Simulation summary

DFT-r2SCAN run on Ba2In2O6 [Amm2, no. 38] finished: mean linear thermal expansion at 300 K in the full quasi-harmonic approximation by r2SCAN = 13.8 10⁻⁶/K, share of the positive part of the expansion at 300 K that modes with a negative Grüneisen parameter cancel, by r2SCAN = 0.00 %, product of Young's modulus and the square of r2SCAN's mean linear expansion at 300 K = 19.6 J/(m³ K²)